When the reaction Rh(cod)(Cp)* → Rh(cyclo[CH2CH2CHCHCH2CHCHCH])(Cp)* + H* on Rh(211) precovered with 1.1 (Cp) per nm² (1.78 nm² cell, cod: 1,5-cyclooctadiene) is calculated with optB88-vdW//rev-vdW-DF2 (remark: the same calculation in rev-vdW-DF2 missed its lab check on clean surfaces' barriers; an adsorbate's ring lies on the surface, and has nearly left its metal), the reaction barrier measured from the adsorbed reactant is 0.76 eV. We ran optB88-vdW//rev-vdW-DF2 on Ir(c-CCHCHCHCH)(CO)2* → Ir(CO)2* + c-CCHCHCHCH* on Ir(100) (remark: the same calculation in rev-vdW-DF2 missed its lab check; an adsorbate's ring lies on the surface, and has nearly left its metal) and found that its reaction barrier measured from the adsorbed reactant is 0.73 eV. When the reaction MoCp2Cl2* → Mo(cyclo[CCHCHCHCH])CpCl2* + H* on Mo(110) precovered with 9.1 NH per nm² (1.75 nm² cell) is calculated with rev-vdW-DF2 (remark: this method missed its lab check on clean surfaces' barriers; the layer rearranges into a higher form than its reference, and a lower one may exist; an adsorbed state may be short-lived; the layer has a lower arrangement that the search missed; the barrier may be too low, as DFT didn't follow the whole path), the reaction barrier measured from the adsorbed reactant is 0.28 eV.